Crystal  Space group  Method  Frequency of the strongest IR mode [cm^-1]  IIR of the strongest band [km/mol]  sum of infrared (IR) band intensities [km/mol]  Highest polar LO phonon frequency [cm^-1]  measured
fluorite CdF₂  #225  DFT (r2SCAN)  224  615  615  388  zone-centre LO phonon 380 cm⁻¹ (fluorite, 298 K)
CrCl2  Pnnm  r2SCAN+U and HSE06  303  216  403  367  -